DFT results

Compound  Space group  Case  Method  Computed band gap E_g [eV]
Pb2TiZrO6  P4/mmm  -  r2SCANh  3.39
Cd2SnGeO6  R3  -  revPBE  0.85
Sb2As2Se3Te3  Pm  +2.4% uniaxial strain along [100]  HSE06@PBE  0.38
TaAl2  Fm-3m, no. 225  -  PW91  0.00